We ran DFT-PBEsol on a neutral selenium-site vacancy in PbSe (I4/mmm, no. 139) (under +1% of biaxial strain in the (001) plane, 32-atom cell) and found that its computed gap between filled and empty levels is 0.000 eV.